DFT results

Task: estimate the r²SCAN+rVV10 result for Cs₂CuNbTe₄ (cesium copper niobium telluride) [Fddd].
Answer: frequency of the lowest Γ-point optical mode 17 cm⁻¹ and maximum phonon frequency ω_max at Γ (with NAC) 275 cm⁻¹

Task: estimate the r²SCAN+rVV10 result for Zn₂SiO₄ [R3̄].
Answer: frequency of the lowest Γ-point optical mode 72 cm⁻¹ and maximum phonon frequency ω_max at Γ (with NAC) 1011 cm⁻¹

Task: estimate the r²SCAN+rVV10 result for LiScTe₂ (lithium scandium telluride) [P3̄m1].
Answer: frequency of the lowest Γ-point optical mode 98 cm⁻¹ and maximum phonon frequency ω_max at Γ (with NAC) 338 cm⁻¹

Task: estimate the r²SCAN+rVV10 result for TlTaCl₆ (thallium tantalum chloride) [C2/c].
Answer: frequency of the lowest Γ-point optical mode 22 cm⁻¹ and maximum phonon frequency ω_max at Γ (with NAC) 383 cm⁻¹

Task: estimate the r²SCAN+D4 result for LuSBr [Pmmn].
Answer: frequency of the lowest Γ-point optical mode 55 cm⁻¹ and maximum phonon frequency ω_max at Γ (with NAC) 346 cm⁻¹

Q: What does r²SCAN+rVV10 give for CdSb₂Se₄ [R3̄m]?
A: The frequency of the lowest Γ-point optical mode is 37 cm⁻¹, the maximum phonon frequency ω_max at Γ (with NAC) is 205 cm⁻¹ and the mean infrared-active phonon frequency is 73 cm⁻¹.

Q: What does r²SCAN+rVV10 give for RbAsF₆ [R3̄]?
A: The frequency of the lowest Γ-point optical mode is 86 cm⁻¹ and the maximum phonon frequency ω_max at Γ (with NAC) is 733 cm⁻¹.

Q: What does r²SCAN+rVV10 give for double perovskite GaNaK₂F₆?
A: The frequency of the lowest Γ-point optical mode is 27 cm⁻¹ and the maximum phonon frequency ω_max at Γ (with NAC) is 572 cm⁻¹.